Calculated properties

When YNbO4 in C2/m is calculated with DFT (r2SCAN), the electron occupation of the 4d subshell per yttrium atom is 1.1, the Y 4d-band center vs. VBM (occupied states) is -2.44 eV, the electron occupation of the 4d subshell per niobium atom is 2.5, the Nb 4d-band center vs. VBM (occupied states) is -3.16 eV, the electron occupation of the 2p subshell per oxygen atom is 4.9 and the O 2p-band center vs. VBM (occupied states) is -1.83 eV.

We ran DFT (r2SCAN) on In2Sn7 in P-31m and found that its electron occupation of the 5p subshell per tin atom is 2.2 and its mean energy of the filled tin 5p states measured from the Fermi level is -3.30 eV.

We ran DFT (r2SCAN) on orthorhombic Al4CaS7 in Pmn21, no. 31 and found that its electron occupation of the 3p subshell per aluminum atom is 1.6, its electron occupation of the 3p subshell per sulfur atom is 4.8 and its S 3p-band center vs. VBM (occupied states) is -1.79 eV.

When orthorhombic La2PtSn3 in Pmm2, no. 25 is calculated with DFT (r2SCAN), the electron occupation of the 5s subshell per tin atom is 1.3, the mean energy of the filled tin 5s states measured from the Fermi level is -7.93 eV, the electron occupation of the 5p subshell per tin atom is 2.8 and the mean energy of the filled tin 5p states measured from the Fermi level is -2.85 eV.

We ran DFT (r2SCAN) on Ti4Nb4Al in Fmmm and found that its electron occupation of the 3d subshell per titanium atom is 2.8, its mean energy of the filled titanium 3d states measured from the Fermi level is -1.29 eV, its electron occupation of the 4d subshell per niobium atom is 4.4, its mean energy of the filled niobium 4d states measured from the Fermi level is -1.67 eV, its electron occupation of the 3p subshell per aluminum atom is 2.6 and its mean energy of the filled aluminum 3p states measured from the Fermi level is -2.44 eV.

When rhombohedral CH3O4PZn in R-3, no. 148 is calculated with r2SCAN+rVV10, the electron occupation of the 3p subshell per phosphorus atom is 1.3, the P 3p-band center vs. VBM (occupied states) is -5.21 eV, the electron occupation of the 2p subshell per oxygen atom is 5.0 and the O 2p-band center vs. VBM (occupied states) is -3.24 eV.

When orthorhombic AuGa3Hf4 in Pmm2, no. 25 is calculated with DFT (r2SCAN), the electron occupation of the 5d subshell per hafnium atom is 3.0, the mean energy of the filled hafnium 5d states measured from the Fermi level is -2.01 eV, the electron occupation of the 5d subshell per gold atom is 9.4, the mean energy of the filled gold 5d states measured from the Fermi level is -5.78 eV, the electron occupation of the 4s subshell per gallium atom is 1.1 and the mean energy of the filled gallium 4s states measured from the Fermi level is -6.96 eV.

When orthorhombic Ag2BaZn5 in Immm, no. 71 is calculated with DFT (r2SCAN), the electron occupation of the 5p subshell per barium atom is 6.0, the mean energy of the filled barium 5p states measured from the Fermi level is -13.50 eV, the electron occupation of the 4d subshell per silver atom is 9.9, the mean energy of the filled silver 4d states measured from the Fermi level is -5.20 eV, the electron occupation of the 3d subshell per zinc atom is 10 and the mean energy of the filled zinc 3d states measured from the Fermi level is -7.41 eV.

We ran DFT (r2SCAN) on hexagonal Ac2Mg6Si3 in P-62m, no. 189 and found that its electron occupation of the 6d subshell per actinium atom is 2.6, its mean energy of the filled actinium 6d states measured from the Fermi level is -2.45 eV, its electron occupation of the 5f subshell per actinium atom is 0.5, its mean energy of the filled actinium 5f states measured from the Fermi level is -2.57 eV, its electron occupation of the 3p subshell per silicon atom is 3.8 and its mean energy of the filled silicon 3p states measured from the Fermi level is -2.41 eV.

When YSc2ZrS4 in P2/m is calculated with DFT (r2SCAN), the electron occupation of the 4d subshell per yttrium atom is 2.3, the electron occupation of the 3d subshell per scandium atom is 2.0, the mean energy of the filled scandium 3d states measured from the Fermi level is -3.71 eV, the electron occupation of the 4d subshell per zirconium atom is 3.2, the mean energy of the filled zirconium 4d states measured from the Fermi level is -3.23 eV and the electron occupation of the 3p subshell per sulfur atom is 4.7.

We ran DFT (r2SCAN) on rhombohedral AlBa2PPd6 in R-3m, no. 166 and found that its electron occupation of the 3p subshell per phosphorus atom is 3.9 and its mean energy of the filled phosphorus 3p states measured from the Fermi level is -3.79 eV.

We ran DFT (r2SCAN) on cubic AlCoZnZr in F-43m, no. 216 and found that its electron occupation of the 3p subshell per aluminum atom is 2.8 and its mean energy of the filled aluminum 3p states measured from the Fermi level is -3.49 eV.

When orthorhombic Ge6La2Mg3 in Cmcm, no. 63 is calculated with DFT (r2SCAN), the electron occupation of the 5d subshell per lanthanum atom is 2.2, the La 5d-band center vs. VBM (occupied states) is -2.46 eV, the electron occupation of the 4f subshell per lanthanum atom is 0.2, the La 4f-band center vs. VBM (occupied states) is -1.30 eV, the electron occupation of the 4s subshell per germanium atom is 1.4 and the Ge 4s-band center vs. VBM (occupied states) is -8.36 eV.

We ran DFT (r2SCAN) on orthorhombic Ag4GaSn in Imma, no. 74 and found that its electron occupation of the 5s subshell per tin atom is 1.7, its mean energy of the filled tin 5s states measured from the Fermi level is -7.18 eV, its electron occupation of the 5p subshell per tin atom is 2.9 and its mean energy of the filled tin 5p states measured from the Fermi level is -3.36 eV.

We ran DFT (r2SCAN) on hilgardite-3A (Ca2B5O9Cl·H2O) in P1, no. 1 and found that its electron occupation of the 1s subshell per hydrogen atom is 0.3, its H 1s-band center vs. VBM (occupied states) is -7.36 eV, its electron occupation of the 2p subshell per boron atom is 1.1, its B 2p-band center vs. VBM (occupied states) is -5.13 eV, its electron occupation of the 2p subshell per oxygen atom is 5.0 and its O 2p-band center vs. VBM (occupied states) is -3.13 eV.

When Ti2VRh5 in Pbam is calculated with DFT (r2SCAN), the electron occupation of the 3d subshell per titanium atom is 2.7, the mean energy of the filled titanium 3d states measured from the Fermi level is -2.87 eV, the electron occupation of the 3d subshell per vanadium atom is 3.7, the mean energy of the filled vanadium 3d states measured from the Fermi level is -2.91 eV, the electron occupation of the 4d subshell per rhodium atom is 8.3 and the mean energy of the filled rhodium 4d states measured from the Fermi level is -3.26 eV.

When ZnCo3O7 in R-3 is calculated with r2SCAN+U, the electron occupation of the 3d subshell per zinc atom is 9.9, the Zn 3d-band center vs. VBM (occupied states) is -4.51 eV, the electron occupation of the 3d subshell per cobalt atom is 6.9, the Co 3d-band center vs. VBM (occupied states) is -3.29 eV, the electron occupation of the 2p subshell per oxygen atom is 4.9 and the O 2p-band center vs. VBM (occupied states) is -3.00 eV.

We ran r2SCAN+U on monoclinic Ca2F8SrV in P2/m, no. 10 and found that its electron occupation of the 3d subshell per vanadium atom is 3.3, its V 3d-band center vs. VBM (occupied states) is -1.03 eV, its electron occupation of the 2p subshell per fluorine atom is 5.8 and its F 2p-band center vs. VBM (occupied states) is -6.20 eV.

We ran DFT (r2SCAN) on hexagonal CmF3 in P63/mmc, no. 194 and found that its Cm 6d PDOS per atom integrated over occupied states is 0.9, its centroid of the occupied Cm 6d PDOS (VBM set to zero) is -4.42 eV, its Cm 5f PDOS per atom integrated over occupied states is 7.1, its centroid of the occupied Cm 5f PDOS (VBM set to zero) is -0.61 eV, its electron occupation of the 2p subshell per fluorine atom is 5.5 and its F 2p-band center vs. VBM (occupied states) is -3.56 eV.

We ran DFT (r2SCAN) on monoclinic Cr6GaGe5Sc in Pm, no. 6 and found that its electron occupation of the 4p subshell per gallium atom is 2.1, its mean energy of the filled gallium 4p states measured from the Fermi level is -3.54 eV, its electron occupation of the 4s subshell per germanium atom is 1.4, its mean energy of the filled germanium 4s states measured from the Fermi level is -8.97 eV, its electron occupation of the 4p subshell per germanium atom is 2.9 and its mean energy of the filled germanium 4p states measured from the Fermi level is -3.42 eV.

When LaYAuSi3 in Fmmm is calculated with DFT (r2SCAN), the electron occupation of the 5d subshell per gold atom is 9.5, the mean energy of the filled gold 5d states measured from the Fermi level is -5.95 eV, the electron occupation of the 3p subshell per silicon atom is 3.0 and the mean energy of the filled silicon 3p states measured from the Fermi level is -3.80 eV.

When La2MnPt9 in P4/mmm is calculated with DFT (r2SCAN), the electron occupation of the 5d subshell per lanthanum atom is 2.4, the mean energy of the filled lanthanum 5d states measured from the Fermi level is -3.50 eV, the electron occupation of the 4f subshell per lanthanum atom is 0.3, the mean energy of the filled lanthanum 4f states measured from the Fermi level is -2.54 eV, the electron occupation of the 3d subshell per manganese atom is 5.4 and the mean energy of the filled manganese 3d states measured from the Fermi level is -2.87 eV.

When orthorhombic Bi2Cs2InRb in Ibam, no. 72 is calculated with r2SCAN+rVV10, the electron occupation of the 5p subshell per cesium atom is 6.0, the Cs 5p-band center vs. VBM (occupied states) is -9.71 eV, the electron occupation of the 4p subshell per rubidium atom is 6.0, the Rb 4p-band center vs. VBM (occupied states) is -12.29 eV, the electron occupation of the 5s subshell per indium atom is 1.2 and the In 5s-band center vs. VBM (occupied states) is -4.86 eV.

When La3Pt2Al9 in Immm is calculated with DFT (r2SCAN), the electron occupation of the 5d subshell per lanthanum atom is 2.4, the mean energy of the filled lanthanum 5d states measured from the Fermi level is -2.16 eV, the electron occupation of the 4f subshell per lanthanum atom is 0.1, the mean energy of the filled lanthanum 4f states measured from the Fermi level is -1.70 eV, the electron occupation of the 5d subshell per platinum atom is 9.0 and the mean energy of the filled platinum 5d states measured from the Fermi level is -3.88 eV.

When orthorhombic CuO6Pd3 in Cmmm, no. 65 is calculated with r2SCAN+U, the electron occupation of the 3d subshell per copper atom is 9.2, the mean energy of the filled copper 3d states measured from the Fermi level is -4.32 eV, the electron occupation of the 4d subshell per palladium atom is 8.1, the mean energy of the filled palladium 4d states measured from the Fermi level is -4.04 eV, the electron occupation of the 2p subshell per oxygen atom is 4.9 and the mean energy of the filled oxygen 2p states measured from the Fermi level is -4.49 eV.

We ran r2SCAN+U+rVV10 on CaMnBr4 in C2/m and found that its electron occupation of the 3d subshell per manganese atom is 5.2, its Mn 3d-band center vs. VBM (occupied states) is -3.10 eV, its electron occupation of the 4p subshell per bromine atom is 5.6 and its Br 4p-band center vs. VBM (occupied states) is -1.79 eV.

When triclinic NiO2Te in P1, no. 1 is calculated with r2SCAN+U, the electron occupation of the 3d subshell per nickel atom is 8.3, the Ni 3d-band center vs. VBM (occupied states) is -3.67 eV, the electron occupation of the 5s subshell per tellurium atom is 1.6, the Te 5s-band center vs. VBM (occupied states) is -9.97 eV, the electron occupation of the 5p subshell per tellurium atom is 2.9 and the Te 5p-band center vs. VBM (occupied states) is -3.02 eV.

We ran DFT (r2SCAN) on tetragonal CoGa8Gd2 in P4/mmm, no. 123 and found that its electron occupation of the 4s subshell per gallium atom is 1.1, its mean energy of the filled gallium 4s states measured from the Fermi level is -6.32 eV, its electron occupation of the 4p subshell per gallium atom is 1.9 and its mean energy of the filled gallium 4p states measured from the Fermi level is -3.43 eV.

We ran DFT (r2SCAN) on hexagonal HoNa3O7Si2 in P63/m, no. 176 and found that its electron occupation of the 5d subshell per holmium atom is 1.2, its Ho 5d-band center vs. VBM (occupied states) is -2.52 eV, its electron occupation of the 3p subshell per silicon atom is 0.9, its Si 3p-band center vs. VBM (occupied states) is -3.48 eV, its electron occupation of the 2p subshell per oxygen atom is 5.2 and its O 2p-band center vs. VBM (occupied states) is -1.91 eV.

When hexagonal Al3AuCoNiZr3 in P-6, no. 174 is calculated with DFT (r2SCAN), the electron occupation of the 4d subshell per zirconium atom is 3.1, the mean energy of the filled zirconium 4d states measured from the Fermi level is -2.42 eV, the electron occupation of the 3d subshell per cobalt atom is 7.9, the mean energy of the filled cobalt 3d states measured from the Fermi level is -2.14 eV, the electron occupation of the 3d subshell per nickel atom is 8.9 and the mean energy of the filled nickel 3d states measured from the Fermi level is -2.44 eV.

When C12H21NO in P21 is calculated with r2SCAN+rVV10, the electron occupation of the 2p subshell per nitrogen atom is 3.5 and the N 2p-band center vs. VBM (occupied states) is -3.98 eV.

When cubic F6Rb2Si in Fm-3m, no. 225 is calculated with DFT (r2SCAN), the electron occupation of the 4p subshell per rubidium atom is 6.0, the Rb 4p-band center vs. VBM (occupied states) is -6.43 eV, the electron occupation of the 3p subshell per silicon atom is 0.6, the Si 3p-band center vs. VBM (occupied states) is -3.67 eV, the electron occupation of the 2p subshell per fluorine atom is 5.7 and the F 2p-band center vs. VBM (occupied states) is -1.60 eV.